Simulation summary

| crystal | symmetry | system | method | result |
|---|---|---|---|---|
| W6Cu7 | R-3m | - | r2SCAN+SOC | density of states within about 0.4 eV of the Fermi level 0.656 states/eV per atom |
| C24H22N2O4 | P-1, no. 2 | pressurized to 1.5 GPa | rVV10 | lowest optical phonon at the zone centre (negative if imaginary) 41.20 cm⁻¹ |
| Ir6CrV | P4/mmm, no. 123 | - | r2SCAN meta-GGA | formation energy -0.38 eV/atom |
| NbCr3Al2C2 | P3m1 | - | r2SCAN+rVV10 | density of states within about 0.2 eV of the Fermi level 0.635 states/eV per atom |